DFT results

HSE06-D3(BJ)//r2SCAN+rVV10 gives the reaction O-H* + GeBr4 → O-GeBr3* + HBr (first ligand exchange) on hydroxylated monoclinic HfO2(-111) surface bearing 2.3 terminal OH and 2.3 bridging OH per nm² (1.31 nm² cell) (remark: not checked against measurements; other bonds change too) an adsorption energy E_ads of the reactant (negative = exothermic) of -1.45 eV, an energy of reaction ΔEr (reactants and products both separated) of -0.56 eV, an energy of the adsorbed products relative to the separated reactants, prior to desorption of -1.12 eV and a gaseous product desorption energy of 0.56 eV.